Formula & Case & Method & Remark & Result \\
\hline
non-crystalline InGaZnO4 carrying 6.9 OH per nm² of surface & surface In atom (bonded to 4 O, and to 2 F of the adsorbate; 1.3 Å below the adsorbate-free surface's top heavy atom) beside reacted MoF6 (turned into F6MoO (with O from the slab, on In and Zn)), coverage 0.86 per nm² & r2SCAN ΔSCF on r2SCAN+rVV10 geometries & its lab check passed, but had no case like this; one small patch, and a learned potential made the glass; the surface is metastable, as it has a lower form; other products may be lower & core-level In 3d5/2 binding-energy shift (relative to the substrate's own line) 0.91 eV; initial-state part of the In 3d5/2 shift (relative to the substrate's own line) 0.57 eV; final-state (screening) part of the In 3d5/2 shift (relative to the substrate's own line) 0.34 eV \\
amorphous 3:1:1 indium-gallium-zinc oxide & In atom (bonded to 5 O at 2.11 to 2.23 Å), defect-free, quenched sample 3 & r2SCAN with semicore states & such values missed their lab check, which had only other elements; a learned potential made the glass & quadrupole coupling C_Q of ¹¹⁵In 200 MHz \\
Ru interstitial in a-Si4O5N2 & charge +1, mean over cells' lowest sites & r²SCAN & this method missed its lab check; a learned potential made the glass & distance from Ru to its nearest atom 2.02 Å \\
gas-phase reaction Cr(CO)5(NCMe) → Cr(CO)4(NCMe) + CO & NCMe: acetonitrile & a collision-limit estimate on CCSD(T)//PBE0-D3(BJ) & not checked against measurements; the program warned about an electronic state & log10 of an upper bound on the high-pressure rate constant in s⁻¹ (200 °C) 2.1; log10 of an upper bound on the high-pressure rate constant in s⁻¹ (300 °C) 5.0; log10 of an upper bound on the high-pressure rate constant in s⁻¹ (400 °C) 7.1 \\